Calculated properties

HSE06 run on tetragonal SrSnO3 (I4/mcm), at 1.5 GPa finished: calculated E_gap = 3.64 eV; vs measured: SrSnO3 (Pnma) at ambient pressure: band gap = 3.93 eV
r²SCANh run on Be1 Mg1 Pb4 S6 (No. 8) finished: calculated E_gap = 2.50 eV
WC run on Be3 Cd1 S4 (No. 215), with the lattice vectors of Be₃ZnS₄ finished: calculated E_gap = 2.98 eV
AM05 run on As1 Ga2 In2 Sb3 (No. 166), uniaxial [0001] strain of -2.25%, laterally clamped finished: calculated E_gap = 0.00 eV
HSE06+D3(BJ) run on C2 N2 Te3 (No. 62), (100) biaxial strain, ε = +3.6% finished: calculated E_gap = 2.39 eV
PBEsol run on 2H-BaNiO₃ (No. 194), (112̄0) biaxial strain, ε = +1% finished: calculated E_gap = 0.98 eV
HSE06 run on Al1 La1 S3 (No. 167), uniaxial [11̄00] strain of +3% (remark: doubtful: the cells may differ in a second way, such as a distortion that only some of them made, so their differences needn't come from the stated change) finished: calculated E_gap = 2.21 eV
PBEsol+SOC run on C2 Se1 Sn1 Zr4 (No. 187) finished: calculated E_gap = 0.00 eV
HSE06+D3 run on C13H6F3I2N (P212121), at 4 GPa finished: calculated E_gap = 2.70 eV
PBEsol run on Pb4 S1 Sb2 (No. 139) finished: calculated E_gap = 0.00 eV
r2SCAN run on ordered NaSe₀.₅S₀.₅ (No. 186), (101̄0) biaxial strain, ε = -0.8% finished: calculated E_gap = 1.15 eV
PBEsol run on ordered Cd₀.₃₇₅Zn₀.₆₂₅Te (No. 160), under an applied pressure of 4.5 GPa finished: calculated E_gap = 0.97 eV
r²SCANh run on O6 Sr1 Ta2 (No. 162), (101̄0) biaxial strain, ε = -1.2% finished: calculated E_gap = 5.81 eV; vs measured: unstrained O6 Sr1 Ta2 (orthorhombic, Pnma): band gap = 4.4 eV
GLLB-SC run on Ag1 Au1 Cl4 (No. 12), uniaxial [001] strain of +4.5%, laterally clamped finished: calculated E_gap = 1.82 eV
rVV10 run on C5H6N2O4 (P-1), +3% biaxial strain in the (010) plane finished: calculated E_gap = 3.04 eV
HSE06 run on Sr2Ga2Bi (Cmmm), +1% biaxial strain in the (001) plane finished: calculated E_gap = 0.00 eV